Simulation summary

| crystal | theory | log10 of the p-type carrier density in 1/cm³ | acceptor transition level relative to the VBM [eV] | supersaturation (μ − μ_sat) [eV] |
|---|---|---|---|---|
| 3C-SiC:Al ([Al] = 10^18 cm⁻³, growth temperature 1800 °C, anion share 0.8) | r²SCAN | 17.91 | 0.0839 | -1.25 |